KCeF4 (space group Pnma); r²SCAN+U shifted to the HSE06 gap; refractive index for 589 nm light polarised parallel to the a-axis: 1.50; real part of the refractive index for E ∥ b at 589 nm: 1.51; c-axis refractive index at 589 nm: 1.50